{"formula": "initially bare Ge(100), with buckled dimers (p(2×2)), after adsorbing 3.1 N per nm²", "case": "1.28 nm² cell", "xc": "r2SCAN+rVV10", "remark": "a rebuilt layer, which a real surface needn't reach; from a provisional projection", "average N-Ge ICOHP for added N bonded to 3 Ge (at least one of them more than 0.6 Å above the N) [eV]": -6.76, "average ICOBI(N–Ge) (added N bound to 3 Ge, one or more of which sit over 0.6 Å above it)": 0.90}